First-principles data

Calculations on orthorhombic RbSiF$_5$ (Pna2$_1$) with the Bethe-Salpeter equation (on r2SCAN's bands) yield a BSE-calculated electron–hole binding energy of the lowest-lying spin-singlet exciton of 1.768 eV, an energy of the first bright exciton relative to the lowest singlet exciton of 642 meV, an offset above S$_1$ of the lowest singlet exciton that is not optically dark of 17 meV, a first bright exciton's total oscillator strength of 1.14 per nm³, an oscillator strength of the first bright exciton along its strongest polarization direction of 3.4 per nm³ and an E(S$_1$) − E(T$_1$) of 164.8 meV.